First-principles data

Crystal & Space group & Method & Bulk modulus [GPa] \\
\hline
V2Cu3Sb4 & P63/mmc & r2SCAN & 97 \\